DFT results

At the r²SCAN-D4//ωB97X-D3(BJ) level, the dissociation of gas-phase AlCl3(AsH3) on electron capture into neutral Cl and a loose fragment complex of overall formula AlCl2(AsH3)⁻ (remark: not checked against measurements) shows a thermodynamic threshold (T = 0 K) of 3.29 eV.
At the PBE0-D3(BJ)//ωB97X-D3(BJ) level, fragmentation of a free CBr molecule into atomic carbon and the Br⁻ anion upon electron capture (remark: not checked against measurements) shows a thermodynamic threshold (T = 0 K) of 0.30 eV.
At the ωB97M-V//ωB97X-D3(BJ) level, the gas-phase dissociative ionization e⁻ + Fe(CO)2(NO) → Fe(CO)(NO)⁺ + CO + 2 e⁻ (remark: not checked against measurements; spin-contaminated; a ground state's spin is unsure) shows a thermodynamic threshold (T = 0 K) of 8.21 eV.
At the ωB97M-V//ωB97X-D3(BJ) level, the gas-phase ion-pair formation e⁻ + SiI(OMe) → SiI⁺ + OCH3⁻ + e⁻ (remark: not checked against measurements) shows a thermodynamic threshold (T = 0 K) of 10.33 eV.
According to ωB97M-V//ωB97X-D3(BJ), the gas-phase ion-pair formation e⁻ + Hf(CH2tBu)Cl3 → HfCl3⁻ + CH2tBu⁺ (rearranged) + e⁻ (remark: not checked against measurements) has a thermodynamic threshold (T = 0 K) of 8.34 eV.
According to PBE0-D3(BJ)//ωB97X-D3(BJ), the gas-phase reaction e + PtBr2(CO)2 → PtBr(CO)2 + Br⁺ + 2e (remark: not checked against measurements) has a thermodynamic threshold (T = 0 K) of 14.60 eV.
At the ωB97M-V//ωB97X-D3(BJ) level, dissociative ionization of gas-phase OsO3 by electron impact to give OsO2⁺ + O + 2e⁻ (remark: not checked against measurements; spin-contaminated) shows a thermodynamic threshold (T = 0 K) of 15.97 eV.
At the ωB97M-V//ωB97X-D3(BJ) level, dissociative electron attachment to gas-phase SbH2(SiH3) producing SbH2⁻ and SiH3 (remark: not checked against measurements) shows a thermodynamic threshold (T = 0 K) of 1.15 eV.
At the r²SCAN-D4//ωB97X-D3(BJ) level, the gas-phase dissociative electron attachment e⁻ + WSCl → WCl + S⁻ (remark: not checked against measurements) shows a thermodynamic threshold (T = 0 K) of 3.53 eV.
At the r²SCAN-D4//ωB97X-D3(BJ) level, the gas-phase ion-pair formation e⁻ + (CH2SiCl2)2 → C2H3Cl4Si2⁺ (SMILES Cl[Si]1(Cl)[CH][Si](Cl)(Cl)C1) (rearranged) + H⁻ + e⁻ (parent molecule: 1,1,3,3-tetrachloro-1,3-disilacyclobutane) (remark: not checked against measurements) shows a thermodynamic threshold (T = 0 K) of 11.91 eV.
According to CCSD(T)//ωB97X-D3(BJ), the gas-phase dissociative electron attachment e⁻ + CrO2HEt → Cr(O)HEt + O⁻ (remark: not checked against measurements; some of this molecule's thresholds have a large triples correction) has a thermodynamic threshold (T = 0 K) of 4.40 eV.
At the r²SCAN-D4//ωB97X-D3(BJ) level, the gas-phase reaction e + BF2(NH3) → BF(NH3) + F⁺ + 2e (remark: not checked against measurements; a ligand is only loosely held, with no true bond) shows a thermodynamic threshold (T = 0 K) of 23.50 eV.
At the B2GP-PLYP-D3(BJ)//ωB97X-D3(BJ) level, the gas-phase reaction e + NiOF → NiO + F⁺ + 2e (remark: not checked against measurements; the double hybrid and the other functionals disagree; spin-contaminated) shows a thermodynamic threshold (T = 0 K) of 22.96 eV.
At the B2GP-PLYP-D3(BJ)//ωB97X-D3(BJ) level, the gas-phase dissociative electron attachment e⁻ + CMe → C⁻ + CH3 (remark: not checked against measurements) shows a thermodynamic threshold (T = 0 K) of 2.43 eV.
According to r²SCAN-D4//ωB97X-D3(BJ), the gas-phase dissociative ionization e⁻ + Mo(MeCp)(CO)2(NO) → Mo(CO)2(NO)⁺ + MeCp + 2 e⁻ (remark: not checked against measurements) has a thermodynamic threshold (T = 0 K) of 11.67 eV.
At the PBE0-D3(BJ)//ωB97X-D3(BJ) level, dissociative ionization of gas-phase SO(OH)2 by electron impact to give S(OH)2⁺ + O + 2e⁻ (parent molecule: sulfurous acid) (remark: not checked against measurements) shows a thermodynamic threshold (T = 0 K) of 13.61 eV.